DFT (LDA) predicts that Fe₂Co₂Pt (I4mm) has a magnetic moment per atom of 1.69 Bohr magnetons per atom.